First-principles data

## wurtzite AlN [P63mc], C on N's site next to interstitial H, charge 0, Cs symmetry, local vibrational mode: the only one, mainly a stretch of C-H
r2SCAN results
anharmonic fundamental frequency in the independent-mode approximation: 2937 cm^-1
ν_anh(0→2): 5747 cm^-1
anharmonic fundamental frequency with H replaced by D: 2185 cm^-1
anharmonic H/D frequency ratio: 1.345
(ν_anh − ν_harm)/ν_harm: -4.2 %

## beta-Si3N4 [P63/m], C on Si's site next to interstitial H, charge -1, Cs symmetry, local vibrational mode: the highest of 4 found about its light atoms, mainly a stretch of C-H
r2SCAN results
remark: the defect has a further local mode, which wasn't calculated
anharmonic fundamental frequency in the independent-mode approximation: 2882 cm^-1
ν_anh(0→2): 5623 cm^-1
anharmonic fundamental frequency with H replaced by D: 2148 cm^-1
anharmonic H/D frequency ratio: 1.342
(ν_anh − ν_harm)/ν_harm: -4.7 %

## HfZrO4 [Pc], interstitial H next to interstitial H, polar orthorhombic phase, Hf and Zr in alternate (001) planes, charge 0, C1 symmetry, local vibrational mode: the highest of 4, mainly a stretch of H-H
r2SCAN results
remark: the neighbours' giving way would lower it by roughly 1%
anharmonic fundamental frequency in the independent-mode approximation: 3941 cm^-1
ν_anh(0→2): 7632 cm^-1
anharmonic fundamental frequency with both H atoms replaced by D: 2840 cm^-1
anharmonic H/D frequency ratio: 1.388
(ν_anh − ν_harm)/ν_harm: -5.9 %

## GaN, Li_Ga–H_i complex, charge -1, C3v symmetry, local vibrational mode: the highest of 6, mainly a stretch of N-H
r2SCAN results
remark: the neighbours' giving way would lower it by roughly 1%
anharmonic fundamental frequency in the independent-mode approximation: 3451 cm^-1
ν_anh(0→2): 6796 cm^-1
anharmonic fundamental frequency with H replaced by D: 2535 cm^-1
anharmonic H/D frequency ratio: 1.361
(ν_anh − ν_harm)/ν_harm: -3.1 %

## monoclinic ZrO2 [#14], N_O–H_i complex, charge +2, at a 3-fold site of O, C1 symmetry, local vibrational mode: the highest of 3, mainly a stretch of N-H
r2SCAN results
anharmonic fundamental frequency in the independent-mode approximation: 3239 cm^-1
ν_anh(0→2): 6322 cm^-1
anharmonic fundamental frequency with H replaced by D: 2397 cm^-1
anharmonic H/D frequency ratio: 1.351
(ν_anh − ν_harm)/ν_harm: -4.5 %

## HfO2 [Pca21], vacancy of Hf next to interstitial H, charge -3, C1 symmetry, local vibrational mode: the highest of 2, mainly a stretch of O-H
r2SCAN results
anharmonic fundamental frequency in the independent-mode approximation: 3543 cm^-1
ν_anh(0→2): 6920 cm^-1
anharmonic fundamental frequency with H replaced by D: 2612 cm^-1
anharmonic H/D frequency ratio: 1.357
(ν_anh − ν_harm)/ν_harm: -4.4 %